DFT (LDA) run on 1T-TiS2, Ru_Ti defect, site fraction 1/9 (remark: doubtful: it includes the strain energy of another functional's geometry) finished: ΔE_sub = 3.35 eV
r²SCAN+rVV10 run on SrGeBr4 (space group C2), Li substituting for Ge, 1 in 6 finished: a-axis lattice constant = 12.37 Å, b-axis lattice constant = 4.464 Å, cell length c = 7.344 Å, mean dopant-site bond length (CN = 6) = 2.961 Å, relative change in volume per atom = -1.429 %
r²SCAN+D3(BJ) run on monoclinic Hf2ZrTi2S10 (space group C2/m, monoclinic), 2D slab, 1L finished: average electron effective mass = 0.58 m_0
HSEsol run on CrAl12, (001)-oriented film, ~8 Å thick, outermost Al replaced by Zn finished: calculated band gap E_g = 0.00 eV
DFT-HSE06 run on BaMgAg (space group P4/nmm), (100) surface, 4.7 Å film finished: density of states within about 0.2 eV of the Fermi energy = 0.688 states/eV per atom
DFT-r2SCAN run on cubic TiNbZn4 (space group F-43m, cubic), Ti_Zn^{0} defect, calculated in a cell of 24 atoms finished: density of states within about 0.4 eV of the Fermi energy = 0.905 states/eV per atom
PET-MAD-S 1.6 (machine-learned potential) run on orthorhombic ordered PtGe0.5Si0.5 (space group Pmc21, orthorhombic), V_Si^{0} defect (site 1 of 2), 32-atom simulation cell, with respect to the elemental phases finished: E_form = 1.28 eV
r²SCAN+rVV10 run on Zr4CoPd (space group P4/mcc), (101) surface, 4.1 Å film finished: work function = 3.61 eV
EV93 run on MgPt2Si2 (space group C2/m), (010) surface, 10.3 Å film finished: density of states within about 0.2 eV of the Fermi energy = 0.378 states/eV per atom
DFT-r2SCAN run on HfPd2In (space group P4/mmm), Pb substituting for In, under +1.6% of biaxial strain in the (001) plane (on the ordered crystal's own axes), 1 in 8 finished: ΔE_sub = 0.47 eV
rev-vdW-DF2 run on cubic Ti2WAl (space group Fm-3m, cubic), Zr_Ti defect, site fraction 1/16 finished: density of states within about 0.4 eV of the Fermi energy = 0.691 states/eV per atom
r²SCAN+rVV10 run on GaAl3P2As2 (space group P3m1), (11-20) surface, 3.9 Å film finished: E_vac − E_CBM = 3.67 eV
mTASK run on argutite (GeO2), Sn_Ge defect, site fraction 1/8 finished: calculated largest gap near E_F = 3.319 eV, calculated HOMO-LUMO gap = 3.319 eV [experiment: undoped GeO2 (rutile, P42/mnm): band gap 4.68 eV]
MVS run on trigonal Y3Sb2S (space group P-3m1, trigonal), (11-20)-oriented surface, d_slab = 12.5 Å finished: density of states within about 0.2 eV of the Fermi energy = 0.325 states/eV per atom
DFT-r2SCAN run on rhombohedral Hf5N4 (space group R-3m, rhombohedral) finished: density of states within about 0.4 eV of the Fermi energy = 0.403 states/eV per atom
DFT-HSE06 run on Hf2Ti2SnS10, Te_S defect (next to 1 Sn and 2 Ti) in a sheet, site fraction 1/30 finished: ΔE_sub = 0.78 eV